Simulation summary

Task: estimate the r2SCAN result for Ta2Co3Cu in R-3m (applied [0001]–[1-100] shear of +4.5%).
Answer: mean nearest-neighbour (NN) spacing 2.465 Å, d_min(Co–first shell) 2.302 Å and maximum distance from Co to its first-shell neighbors 2.392 Å

Task: estimate the r2SCAN result for ScZrN in P-6m2 (+1.5% biaxial strain in the (11-20) plane, other dimensions held).
Answer: mean nearest-neighbour (NN) spacing 2.373 Å, d_min(N–first shell) 2.179 Å and maximum distance from N to its first-shell neighbors 2.355 Å

Task: estimate the r2SCAN result for Pd2Au2Sn in I4/mmm (in the Pd2Au2Al lattice).
Answer: mean nearest-neighbour (NN) spacing 2.737 Å and average Sn-site bond length (8 nearest neighbors) 2.700 Å

Q: What does HSE06 give for ordered Zn0.2Cd0.8S0.4Se0.6 in R3m (+2% biaxial (0001) strain at constant perpendicular cell length)?
A: The mean nearest-neighbour (NN) spacing is 2.577 Å, the d_min(Cd–first shell) is 2.563 Å and the maximum distance from Cd to its first-shell neighbors is 2.677 Å.

Task: estimate the r2SCAN result for AgTlS in P3m1 (in the KTlS lattice).
Answer: mean nearest-neighbour (NN) spacing 2.681 Å and average Ag-site bond length (3 nearest neighbors) 2.466 Å

Task: estimate the r2SCAN result for RbSc2Cl7 in Cmmm (+3% biaxial strain in the (001) plane, other dimensions held).
Answer: mean nearest-neighbour (NN) spacing 2.680 Å, d_min(Rb–first shell) 3.542 Å and maximum distance from Rb to its first-shell neighbors 3.542 Å

Q: What does r2SCAN give for ordered In0.6Ga0.2Al0.2Sb in R3m (applied [0001]–[1-100] shear of +3%)?
A: The mean nearest-neighbour (NN) spacing is 2.730 Å, the d_min(Sb–first shell) is 2.658 Å and the maximum distance from Sb to its first-shell neighbors is 2.841 Å.

Task: estimate the r2SCAN result for W3N in P6_322 (in the Ti3N lattice).
Answer: mean nearest-neighbour (NN) spacing 2.121 Å and average W-site bond length (2 nearest neighbors) 2.121 Å

Q: What does r2SCAN give for velikite (Cu2HgSnS4) (-2.4% [100] uniaxial strain, lateral dimensions fixed)?
A: The mean nearest-neighbour (NN) spacing is 2.337 Å, the d_min(S–first shell) is 2.286 Å and the maximum distance from S to its first-shell neighbors is 2.549 Å.

Q: What does r2SCAN give for Zn3Zr2TiN6 in C2/m (remark: doubtful: two programs disagree under PBEsol)?
A: The mean nearest-neighbour (NN) spacing is 2.028 Å.

Task: estimate the r²SCAN+D3(BJ) result for ordered TiSSe0.5Te0.5 in P3m1 (in the Hf2S2SeTe lattice).
Answer: mean nearest-neighbour (NN) spacing 2.568 Å and average Ti-site bond length (6 nearest neighbors) 2.591 Å

Q: What does r2SCAN give for AgInSn in Ima2 (remark: doubtful: the k-mesh, or the interpolation on it, may be too coarse)?
A: The mean nearest-neighbour (NN) spacing is 2.944 Å, the a-axis length is 5.730 Å, the unit-cell parameter b is 6.909 Å and the length of lattice vector c is 6.971 Å.

Task: estimate the r2SCAN result for ordered In0.4Al0.6N in R-3m (+2% [11-20] uniaxial strain, lateral dimensions fixed).
Answer: mean nearest-neighbour (NN) spacing 2.110 Å, d_min(In–first shell) 2.287 Å and maximum distance from In to its first-shell neighbors 2.289 Å

Task: estimate the r2SCAN result for TaBiO5 in C2/c (in the VBiO5 lattice).
Answer: mean nearest-neighbour (NN) spacing 1.897 Å and average Ta-site bond length (4 nearest neighbors) 1.837 Å

Task: estimate the r2SCAN result for Ba2SrWO6 in Fm-3m (in the Ba2CaWO6 lattice).
Answer: mean nearest-neighbour (NN) spacing 2.154 Å and average Sr-site bond length (6 nearest neighbors) 2.305 Å

Task: estimate the r2SCAN result for LaSeO in I4/mmm (in the LaSO lattice).
Answer: mean nearest-neighbour (NN) spacing 2.353 Å and mean radius of the first coordination shell around the selenium site 2.322 Å

Q: What does HSE06 give for ordered Mg0.25Hg0.5Zn0.25Se in R3m (in the MgHg2ZnS4 lattice)?
A: The mean nearest-neighbour (NN) spacing is 2.448 Å and the average Se-site bond length (4 nearest neighbors) is 2.487 Å.

Task: estimate the PBEsol result for AgCuC2 in C2/m (on the lattice of AgCuO2).
Answer: mean nearest-neighbour (NN) spacing 1.988 Å and average C-site bond length (2 nearest neighbors) 1.680 Å

Task: estimate the r2SCAN result for Ta2ZrMoP4 in Pmm2 (in the Ta2NbMoP4 lattice).
Answer: mean nearest-neighbour (NN) spacing 2.495 Å and average Zr-site bond length (6 nearest neighbors) 2.573 Å

Q: What does r2SCAN give for Sc3Ru2Si in P4/mmm (in the Sc3Ru2Ga lattice)?
A: The mean nearest-neighbour (NN) spacing is 2.777 Å and the average Si-site bond length (14 nearest neighbors) is 3.024 Å.

Q: What does r²SCAN+D3(BJ) give for 3R-niobium(IV) selenide (-1.5% [11-20] uniaxial strain, lateral dimensions fixed)?
A: The mean nearest-neighbour (NN) spacing is 2.588 Å, the d_min(Se–first shell) is 2.586 Å and the maximum distance from Se to its first-shell neighbors is 2.599 Å.

Task: estimate the r2SCAN result for Pb2CdSnTe4 in R3m (+1% uniaxial strain parallel to [0001]) (remark: doubtful: the cell may not be fully relaxed).
Answer: mean nearest-neighbour (NN) spacing 3.162 Å, d_min(Pb–first shell) 3.229 Å and maximum distance from Pb to its first-shell neighbors 3.285 Å

Task: estimate the r2SCAN result for MoVSi2 in P2/m (in the TiVSi2 lattice).
Answer: mean nearest-neighbour (NN) spacing 2.521 Å and average Mo-site bond length (12 nearest neighbors) 2.726 Å

Q: What does r²SCAN+rVV10 give for ordered SnCdSe0.5Te1.5 in R3m (in the Sn2Ge2SeTe3 lattice)?
A: The mean nearest-neighbour (NN) spacing is 3.003 Å and the average Cd-site bond length (6 nearest neighbors) is 2.998 Å.